DFT results

At the r²SCAN, with independent particles level, Hf2RhPt [Cmcm, No. 63] shows an optical constant k of the film at 193 nm of 2.49, a film refractive index at 193 nm of 1.77 and a thickness for OD 3 at 193 nm of 43 nm. At the r²SCAN level, Ti2Nb3W5Si8N22 [P-6m2, No. 187] (remark: the magnetic order is undecided) shows a largest atomic magnetic moment of 0.34 μ_B, a J_s of 0.00 T, a modulus of the electron spin polarization P(E_F) of 0.00 % and a FM stabilisation energy against the most favourable competing order of -1 meV per magnetic atom. According to r²SCAN, KTaSb2O6 [Pmm2, No. 25] has a calculated band gap of 2.02 eV. At the Boltzmann equation in PET-MAD, on a structure that the potential relaxed and DFT didn't level, LiScSn [F-43m, No. 216] (temperature: 300) shows an isotropic average of the lattice thermal conductivity κ_l at 300 K from MLP-based BTE calculations of 37.77 W/(m·K), a largest eigenvalue of the κ_l tensor at 300 K (MLIP + BTE) of 37.77 W/(m·K), a LTC in the most thermally resistive direction at 300 K from the phonon Boltzmann equation with MLIP force constants of 37.77 W/(m·K), a MLIP-based Boltzmann-transport lattice thermal conductivity anisotropy (highest/lowest direction) at 300 K of 1.00, an average lattice thermal conductivity without isotope scattering at 300 K from the Boltzmann transport equation with a machine-learned interatomic potential of 39.62 W/(m·K) and a MLIP-BTE average phonon linewidth normalized by frequency at 300 K of 1.04 %.